First-principles data

InGeTe3 (space group R-3, #148) by DFT-LDA (remark: doubtful: it includes the strain energy of another functional's geometry) -> formation energy -0.15 eV/atom
Nb6NiGa (space group Pm-3) by DFT (PBEsol) -> formation energy -0.13 eV/atom
SnZn5SeTe5 (space group Cm) by PET-OMAD-S (machine-learned potential) -> formation energy -0.26 eV/atom
As2Ir2O7 (space group Fd-3m) by MACE-MPA-0 (machine-learned potential) -> formation energy -0.92 eV/atom
HfTiGa4Al6 (space group I-42m) by PET-MAD-S 1.6 (machine-learned potential) -> formation energy -0.25 eV/atom
Al3Ga4NAs6 (space group R3m, #160) by r2SCAN meta-GGA -> formation energy -0.44 eV/atom
HgMg3S4 (space group P-43m, #215) by r2SCAN-L -> formation energy -1.24 eV/atom
CaHfSiO5 (space group C2/c) by r2SCAN meta-GGA -> formation energy -3.54 eV/atom
Sn4In4SbP3 (space group P-43m, #215) by DFT (PBEsol) -> formation energy 0.30 eV/atom
NaInSe2 (space group I-42d) by r2SCAN meta-GGA -> formation energy -1.00 eV/atom
C5H9F4Hg2NO2 (space group P1, #1) by DFT-LDA (remark: doubtful: it includes the strain energy of another functional's geometry) -> formation energy -0.77 eV/atom
MnFe3 (space group Pmma) by DFT (PBEsol) -> formation energy 0.05 eV/atom
Ti2Ni5 (space group R-3m) by r2SCAN meta-GGA -> formation energy 0.09 eV/atom
TlAuSc2 (space group P4/mmm, #123) by optB88-vdW -> formation energy -0.59 eV/atom
Ga3In3N5As (space group P3m1, #156) by PBEsol+D3(BJ) (remark: doubtful: it includes the strain energy of another functional's geometry) -> formation energy -0.13 eV/atom
Au5Mn (space group Cmmm, #65) by PET-OMat-S (machine-learned potential) -> formation energy -0.07 eV/atom
Ni3Pt2Rh3Fe8 (space group Amm2, #38) by DFT (PBEsol) -> formation energy -0.04 eV/atom
MnPd4In5 (space group P4/mmm) by DFT-LDA (remark: doubtful: it includes the strain energy of another functional's geometry) -> formation energy -0.36 eV/atom
PtSn2TaSe8 (space group P3m1, #156) by DFT-LDA (remark: doubtful: it includes the strain energy of another functional's geometry) -> formation energy -0.40 eV/atom
Rh4CuNiAl6 (space group C2/m) by r2SCAN meta-GGA -> formation energy -0.90 eV/atom
Sn6GeSi5 (space group P3m1, #156) by DFT (PBEsol) -> formation energy 0.15 eV/atom
Al3CoY3Si2 (space group P-62m, #189) by N12 -> formation energy -0.85 eV/atom
Zn3CdSe4 (space group I-42m, #121) by PET-MAD-S 1.6 (machine-learned potential) -> formation energy -0.84 eV/atom
AlLiSe2 (space group R3m, #160) by PBEsol+D3(BJ) -> formation energy -0.90 eV/atom